First-principles data

HSE06 run on Ga3BP3Sb [P3m1] finished: C33 = 216.2 GPa, C44 = 38.24 GPa, Poisson's ratio (Voigt–Reuss–Hill average) = 0.311, empirically predicted hardness H_V = 5.358 GPa, speed of sound (longitudinal, polycrystalline) = 5.351 km/s, transverse sound velocity v_t of the polycrystalline aggregate = 2.804 km/s
PBEsol run on SrCaBi2O6 [R3] finished: C33 = 103.7 GPa, C44 = 46.57 GPa, maximum zone-centre phonon frequency ω_max of the modelled cell = 588.3 1/cm, ΔE_mix vs. R3 CaBiO3 and R3 SrBiO3 = -15.91 meV/atom, Poisson's ratio (Voigt–Reuss–Hill average) = 0.298, speed of sound (longitudinal, polycrystalline) = 4.551 km/s
rev-vdW-DF2 run on PtZrSe3Te [P3m1] finished: C33 = 31.25 GPa, C44 = 18.08 GPa, Poisson's ratio (Voigt–Reuss–Hill average) = 0.225
PBEsol run on TiNbWN3 (titanium niobium tungsten nitride) [P-6] finished: C33 = 860.8 GPa, C44 = 250.3 GPa, Poisson's ratio (Voigt–Reuss–Hill average) = 0.206, speed of sound (longitudinal, polycrystalline) = 8.240 km/s, transverse sound velocity v_t of the polycrystalline aggregate = 5.014 km/s, Debye temperature from elastic constants = 765.6 K
PBEsol run on MgSc2ZrO [P4/mmm] finished: C33 = 201.2 GPa, C44 = 66.40 GPa, free-carrier plasma energy averaged over all directions = 3.652 eV, in-plane Drude plasma frequency = 3.406 eV, intraband plasma frequency ω_p (E ∥ c) = 4.100 eV, direction-averaged ρλ = 14.93 10⁻¹⁶ Ω m²
PBEsol run on SrFe2C2 (strontium iron carbide) [I4/mmm] finished: C33 = 184.5 GPa, C44 = 43.45 GPa, Poisson's ratio (Voigt–Reuss–Hill average) = 0.251, speed of sound (longitudinal, polycrystalline) = 6.368 km/s, transverse sound velocity v_t of the polycrystalline aggregate = 3.672 km/s, Debye temperature from elastic constants = 524.4 K
PBEsol run on TiWCN [I41md] finished: C33 = 579.2 GPa, C44 = 118.7 GPa, Poisson's ratio (Voigt–Reuss–Hill average) = 0.273, speed of sound (longitudinal, polycrystalline) = 7.190 km/s, transverse sound velocity v_t of the polycrystalline aggregate = 4.018 km/s, Debye temperature from elastic constants = 621.8 K
PBEsol run on BaZrV2O8 (barium zirconium vanadium oxide) [P-3m1] finished: C33 = 100.5 GPa, C44 = 24.17 GPa, Poisson's ratio (Voigt–Reuss–Hill average) = 0.330, speed of sound (longitudinal, polycrystalline) = 5.222 km/s, transverse sound velocity v_t of the polycrystalline aggregate = 2.632 km/s, Debye temperature from elastic constants = 345.4 K